Rh6Lu2YCa3 [Cmmm] by DFT (PBEsol) => mean atomic volume 18.8 Å³/atom
ZnAl2B6 [P6/mmm] by r2SCAN meta-GGA => crystal density 3.942 g/cm3, average nearest-neighbour interatomic distance 1.941 angstrom, unit-cell edge length a 5.220 angstrom, lattice constant c 3.288 angstrom, mean distance between the zinc site and the 12 closest atoms 2.403 angstrom
InPd3 [Pmmn] by r2SCAN meta-GGA (remark: without LO-TO splitting) => ω_max(Γ) 202 cm-1
Mo [P6/mmm] by SevenNet-0 (machine-learned potential) => softest optical mode frequency at q = 0 (negative if unstable) -113.0 cm-1
K2WOCl5 [I4mm], on the lattice of Rb2WOCl5 by HSE06 hybrid DFT => DOS within ~0.2 eV of EF 0.426 states/eV per atom
Ni3MnS4 [P-43m] by PET-OMat-S (machine-learned potential) => polycrystalline P-wave velocity 4.239 km s⁻¹, transverse elastic wave velocity in the polycrystal 2.232 km s⁻¹, elastic-constant Debye temperature TD 288.0 K
ZnPbSe2 [Cm] by HSE06 hybrid DFT => mean atomic volume 29.5 Å³/atom
Pb6LaCa [Fm-3m] by r2SCAN meta-GGA => formation energy -0.48 eV per atom